Computed values

According to RPBE, Cl_Co at the Σ9 (221)[1-10] STGB in fluorite-structured CoSi2 (solute coverage of one atom per 1.27 nm²) (remark: not checked against measurements) has an impurity segregation energy at the most favourable site with respect to a substitutional lattice site in bulk CoSi2 (negative = exothermic) of -0.06 eV.

According to hybrid DFT (HSE06), an H interstitial near the SiO2/GaN(1-100) interface (d = 1.3 Å from interface 2 into GaN, 1 N bond(s) for q = +1, 3 Ga bond(s) for q = -1) (remark: one site in one model; shallow levels aren't counted; its depth differs with its charge) has a most stable defect charge state with the Fermi energy at the valence-band maximum of GaN of 1 e and a stable charge state at the CBM of GaN of -1 e.

At the harmonic transition-state theory on rev-vdW-DF2 level, hydrogen transfer to the surface (CH3CH(CH2)CH3* → CH3C(CH2)CH3* + H*) on Al-terminated Al3Ta(110) with an initial Al adatom density of 17.2 nm⁻² (A = 1.4 nm²) (remark: this method missed its lab check on clean surfaces' barriers; the surface itself rearranges) shows a log10 k_fwd (s⁻¹) at 200 °C of 3.4, a log10 k_fwd (s⁻¹) at 300 °C of 5.2 and a log10 k_fwd (s⁻¹) at 400 °C of 6.4.

At the harmonic transition-state theory on r2SCAN+rVV10//rev-vdW-DF2 level, the reaction Al(EtCp)* → Al* + (EtCp)* on Al-terminated NiAl(100) (remark: the same calculation in rev-vdW-DF2 missed its lab check on barriers; an adsorbate's ring lies on the surface, and has nearly left its metal; the barrier may be far too high, as the path may not begin at the reactant's lowest pose) shows a log10 k_fwd (s⁻¹) at 200 °C of 8.8, a log10 k_fwd (s⁻¹) at 300 °C of 9.8 and a log10 k_fwd (s⁻¹) at 400 °C of 10.5.

At the RPBE//r2SCAN+rVV10 level, the etch step (*Ge)2(*GeH)Ge(SH) + HF(g) + HF(g) → (*Ge)(*GeH)GeF(SH) + *GeH + HF(g) (HF breaking the Ge-Ge back bond, with a second HF as the proton's relay) on Ge(100)-(2×1) with mixed SH/H termination, one SH and one H on every dimer, all SH on a common side of the row (starting bond lengths at the Ge site: S 2.26, Ge 2.45, Ge 2.46, Ge 2.50 Å, 1.28 nm² cell) (remark: not checked against measurements) shows a total adsorption energy of both molecules before reaction, negative if bound of -0.23 eV, an energy of the separated products relative to the separated reactants of 0.86 eV, an energy of the separated products relative to the separated reactants, at the most favourable site found of 0.65 eV and an E(adsorbed products) − E(separated reactants) of 0.77 eV.

At the PBE0-D3(BJ)//ωB97X-D3(BJ) level, the gas-phase dissociative electron attachment e⁻ + Nb(iPr)F4 → Nb(iPr)F3 + F⁻ (remark: not checked against measurements) shows a thermochemical threshold Eth(0 K) of 2.04 eV.

At the HSE06 on r2SCAN geometries level, an In atom (neighbours O at 2.13, 2.14, 2.15, 2.19, 2.25 and 2.41 Å; nearest metal Ga at 3.15 Å; 2.79 Å from the defect) at interstitial H (charge +1; as a hydroxyl; nearest metals Ga at 2.5 Å, In at 2.6 Å, Zn at 2.7 Å, In at 2.8 Å and Ga at 2.8 Å) in a-InGaZnO (In:Ga:Zn = 2:3:1) (remark: such values missed their lab check, which had only other elements; a learned potential made the glass) shows a ¹¹⁵In C_Q of -127 MHz and a η (EFG) of 0.81.

At the DFT (r2SCAN) level, Br_O in C-type dysprosium oxide (remark: this charge state isn't settled) shows a nearest-neighbour distance dNN of Br (neighbour: Dy), charge 0 of 2.58 angstrom and an off-centre displacement of the Br atom at charge 0 of 0.46 angstrom.

According to r2SCAN+rVV10 on r2SCAN geometries, (0001) cleavage through a layer of substitutional Ge on Ru sites in hexagonal ruthenium in P6_3/mmc, No. 194 (1 Ge per 4 primitive in-plane unit cells (planar density 3.95 × 10¹⁴ cm⁻²), electrically neutral cell, fracture plane between layers initially 2.13 Å apart) (remark: not checked against measurements; r2SCAN probably overstates the clean faces' magnetism) has a Griffith work of fracture after relaxation (both fracture surfaces together) of 5.54 J m⁻².

According to rev-vdW-DF2, an ordered monolayer of the carboxylic acid C7H6O2 (R-COOH → RCOO* + H*, R = phenyl, H* on a surface anion) on bare tetragonal SrTiO3(001), TiO2-ended (surface density 3.3 molecules per nm², 1 in each cell) has an average number of bonds between adsorbate and surface, Nb of 2 per molecule and a mean molecule–substrate oxygen–titanium bond distance of 2.05 angstrom.

At the DFT (r2SCAN) level, Zr_Ga-N_O in beta-gallium oxide in C2/m, No. 12 (charge 0, on the O site with 4 Ga at 1.87 to 2.07 Å and the Ga site with 6 O at 1.94 to 2.07 Å, atom: N with 3 Ga at 1.86 to 2.00 Å and 1 Zr at 2.11 Å, part of the defect) shows a N Bader charge q (ground state) of -1.64 e.

At the HISS level, vanadium substituting for Si adjacent to Cl substituting for C in 4H-silicon carbide in P6_3mc, No. 186 (on the quasi-cubic site of C and the quasi-cubic site of Si, net spin 1 μB at charge +3 and 2 μB at charge +2) (remark: this method missed its lab check) shows an ε(+3/+2) − Ev of 0.64 eV and an Ec − ε(+3/+2) of 3.04 eV.

At the hybrid DFT (HSE06) level, H interstitial inside the layer of free-standing monolayer 1T-HfSe2 (remark: depends on the cell's size; the same atoms are lower as another defect; not checked against measurements) shows a defect formation energy in the neutral charge state, with the chemical potential set by H2 gas of 1.70 eV.

At the rev-vdW-DF2 level, HgI2 in the solid state (layer structure, SG I41/amd, 8 f.u./primitive cell) shows a volumetric mass density of 6.156 g cm⁻³, a lattice constant a of 8.962 Å, a lattice constant c of 24.418 Å and a Γ-point frequency of the lowest optical branch of 15 1/cm.

At the HSE06 on r2SCAN geometries level, an O atom (bonded to 1 In and 2 Ga; 2.98 Å from the defect) at interstitial H (charge -1; as a hydroxyl; nearest metals Ga at 2.3 Å, Ga at 2.5 Å, Ga at 2.5 Å, Ga at 2.9 Å and In at 3.3 Å) in a-InGaZnO (In:Ga:Zn = 1:4:1) (remark: such values missed their lab check; a learned potential made the glass; metals trap two of the electrons, and in HSE06 such forms are almost never as stable as charge +1; includes a lasting rearrangement of the glass) shows a ¹⁷O NMR quadrupolar coupling parameter C_Q of 5.03 MHz.

According to r2SCAN ΔSCF on r2SCAN+rVV10 geometries, a Cl atom (in Cl2W; bonded to W, and to 3 Mo of the surface) of reacted WCl6 (split into Cl2W (on Mo) and 4 × Cl (on Mo)) on bare Mo(110) surface (adsorbate coverage of 0.89 per nm²) (remark: not checked against measurements; other products may be lower) has a Cl 2p3/2 binding energy shift relative to Cl bonded to W in gas-phase WCl6 (work function of the adsorbate-free surface added) of -1.22 eV, a Cl 2p3/2 BE shift, initial-state part (adsorbate-free surface WF added, reference: Cl bonded to W in gas-phase WCl6) of 1.11 eV and a Cl 2p3/2 BE shift due to final-state effects, referenced to Cl bound to W in WCl6 vapor (WF of the adsorbate-free surface added to the BE) of -2.33 eV.